Simulation summary

At the RPBE level, cubic CuBe (No. 221) (stretched along [111], otherwise unconstrained) (remark: past the first instability in r2SCAN) shows a true tensile stress (at 12.5% tensile strain) of 19.9 GPa, a true tensile stress (at 15% tensile strain) of 21.5 GPa, a true tensile stress (at 17.5% tensile strain) of 22.5 GPa, a true tensile stress (at 20% tensile strain) of 23.0 GPa, a true tensile stress (at 22.5% tensile strain) of 23.3 GPa and a true tensile stress (at 25% tensile strain) of 23.3 GPa.

According to RPBE, NaCl (Fm-3m) (in tension along [111], other stresses relaxed) (remark: past the first instability in r2SCAN) has a true tensile stress (at 22.5% tensile strain) of 6.68 GPa, a true tensile stress (at 25% tensile strain) of 7.24 GPa, a true tensile stress (at 27.5% tensile strain) of 7.75 GPa, a true tensile stress (at 30% tensile strain) of 8.19 GPa, a true tensile stress (at 32.5% tensile strain) of 8.57 GPa and a true tensile stress (at 35% tensile strain) of 8.89 GPa.

According to RPBE, tetragonal TiAl (No. 123) (CuAu-type (L1₀), [101] tension under uniaxial stress) has a true tensile stress (at 13.6% tensile strain) of 12.0 GPa, a true tensile stress (at 15% tensile strain) of 11.9 GPa and a true tensile stress (at 17.5% tensile strain) of 10.1 GPa.

According to rev-vdW-DF2, trigonal SnS$_{2}$ (No. 164) (1T polytype, uniaxial tension along [2$\bar{1}$$\bar{1}$0], all other stress components relaxed) (remark: past the first instability in r2SCAN+rVV10) has a true tensile stress (at 32.5% tensile strain) of 10.5 GPa and a true tensile stress (at 35% tensile strain) of 9.07 GPa.